Simulation summary

Within PBEsol, orthorhombic AlIn₂P₂Sb in Imm2 is found to have a theoretical density of 4.607 g/cm^3, a mean nearest-neighbour (NN) spacing of 2.527 Å, an a of 4.192 Å, a lattice parameter b of 4.236 Å, a length of lattice vector c of 17.88 Å and a ⟨d⟩ from the P site to its 4 NNs of 2.530 Å.
Within PBE, hexagonal H₄PF in P6₃mc is found to have a theoretical density of 0.920 g/cm^3, a mean nearest-neighbour (NN) spacing of 1.493 Å, an a of 5.182 Å, a length of lattice vector c of 8.382 Å and a ⟨d⟩ from the P site to its 4 NNs of 1.450 Å.
Within PBE, tetragonal ordered HgS₀.₅Te₀.₅ in P4/mmm is found to have a theoretical density of 9.110 g/cm^3, a mean nearest-neighbour (NN) spacing of 2.933 Å, an a of 4.175 Å, a length of lattice vector c of 5.866 Å and a ⟨d⟩ from the Hg site to its 6 NNs of 2.946 Å.
cubic copper tungsten oxide (Cu₂WO₄) in Fd3̄m was studied in PBEsol, where its theoretical density equals 7.868 g/cm^3, its mean nearest-neighbour (NN) spacing equals 1.923 Å, its a equals 8.586 Å and its ⟨d⟩ from the Cu site to its 6 NNs equals 2.165 Å.
orthorhombic CuAl₇ intermetallic in Cmmm was studied in PBE, where its theoretical density equals 3.309 g/cm^3, its mean nearest-neighbour (NN) spacing equals 2.736 Å, its a equals 7.862 Å, its lattice parameter b equals 11.51 Å, its length of lattice vector c equals 2.799 Å and its ⟨d⟩ from the Cu site to its 12 NNs equals 2.764 Å.
Measurements on MgTiO3 (R-3) find a density of 4 g/cm³. Within r2SCAN, orthorhombic perovskite magnesium titanate in Pnma is found to have a theoretical density of 4.056 g/cm^3, a mean nearest-neighbour (NN) spacing of 1.971 Å, an a of 5.271 Å, a lattice parameter b of 7.407 Å, a length of lattice vector c of 5.040 Å and a minimum pair distance r_min around Ti sites of 1.945 Å.
orthorhombic ordered Mg₀.₂₅Cd₀.₂₅Zn₀.₅S in Amm2 was studied in PBEsol, where its theoretical density equals 3.650 g/cm^3, its mean nearest-neighbour (NN) spacing equals 2.361 Å, its a equals 3.936 Å, its lattice parameter b equals 9.358 Å, its length of lattice vector c equals 9.776 Å and its ⟨d⟩ from the S site to its 4 NNs equals 2.410 Å.
Sc2AlGaO6 in R3 was studied in PBE, where its theoretical density equals 4.393 g/cm^3, its mean nearest-neighbour (NN) spacing equals 1.975 Å, its a equals 5.158 Å, its length of lattice vector c equals 13.91 Å and its ⟨d⟩ from the Sc site to its 6 NNs equals 2.130 Å.
TiMoN2 in P3m1 was studied in PBE, where its theoretical density equals 7.172 g/cm^3, its mean nearest-neighbour (NN) spacing equals 2.152 Å, its a equals 2.889 Å and its length of lattice vector c equals 22.02 Å.
Within PBEsol, rhombohedral vanadium palladium nickel silicide (V₂PdNiSi₂) in R3m is found to have a theoretical density of 6.152 g/cm^3, a mean nearest-neighbour (NN) spacing of 2.361 Å, an a of 3.844 Å, a length of lattice vector c of 20.45 Å and a ⟨d⟩ from the Pd site to its 8 NNs of 2.487 Å.
Within PBEsol, monoclinic magnesium zinc oxide (MgZn₂O₃) in Cc is found to have a theoretical density of 4.744 g/cm^3, a mean nearest-neighbour (NN) spacing of 1.969 Å, an a of 5.583 Å, a lattice parameter b of 9.659 Å, a length of lattice vector c of 5.598 Å and a lattice parameter β (conventional cell) of 109.7 degrees.
Within PBE+D3(BJ), ZnIn2SiO6 in P-6m2 is found to have a theoretical density of 5.923 g/cm^3, a mean nearest-neighbour (NN) spacing of 1.907 Å, an a of 3.350 Å, a length of lattice vector c of 12.09 Å and a ⟨d⟩ from the Zn site to its 3 NNs of 1.934 Å.